Calculated properties

crystal	space group	case	functional	remark	result
VF3Cl	Pm-3m, no. 221	-	DFT (LDA)	doubtful: the run may have ended in a false, metastable or unconverged electronic or spin state	density of states within about 0.2 eV of the Fermi level 1.036 states/eV per atom; spin polarisation near the Fermi level 96.90 %
Pd3Cr	I4/mmm, no. 139	at 2.5 GPa	DFT-PBEsol	-	density of states within about 0.2 eV of the Fermi level 1.280 states/eV per atom; spin polarisation near the Fermi level 54.97 %; largest spin moment on one atom 2.607 μB
CoLa2C2	I4/mmm	-	PBEsol+SOC	-	density of states within about 0.2 eV of the Fermi level 0.798 states/eV per atom; largest spin moment on one atom 0.310 μB; largest orbital moment on one atom, in size 0.010 μB
CoPu2	P-62m, no. 189	+3.6% biaxial strain in the (0001) plane	DFT (LDA)	-	density of states within about 0.2 eV of the Fermi level 3.716 states/eV per atom; spin polarisation near the Fermi level 69.00 %; largest spin moment on one atom 4.750 μB
AgTeS2	Pmn21	at 1 GPa	DFT-HSE06	-	density of states within about 0.2 eV of the Fermi level 0.114 states/eV per atom
Ba2Ni4Sn3Bi	P-4m2	-	DFT-r2SCAN	-	density of states within about 0.2 eV of the Fermi level 0.646 states/eV per atom
In4NAs2Sb	R3m, no. 160	-1% uniaxial strain along [0001]	DFT-r2SCAN	-	density of states within about 0.2 eV of the Fermi level 0.110 states/eV per atom; energy relative to the unstrained cell 0.871 meV/atom; uniaxial stress, positive in tension -0.960 GPa
RhCu5	Cmmm	-	BLYP	-	density of states within about 0.2 eV of the Fermi level 0.464 states/eV per atom
Zn5RuSc	P4/mmm, no. 123	-1.2% biaxial strain in the (001) plane	DFT (LDA)	-	density of states within about 0.2 eV of the Fermi level 0.611 states/eV per atom
CaMgZn2Al2	P-3m1	-	WC	-	density of states within about 0.2 eV of the Fermi level 0.387 states/eV per atom
Fe3MnC4	Pmm2, no. 25	-	mBEEF	-	density of states within about 0.2 eV of the Fermi level 0.524 states/eV per atom
Fe4MnTi	F-43m, no. 216	+1.12% shear strain between [001] and [110]	DFT-r2SCAN	doubtful	density of states within about 0.2 eV of the Fermi level 0.426 states/eV per atom; spin polarisation near the Fermi level 38.86 %; largest spin moment on one atom 3.599 μB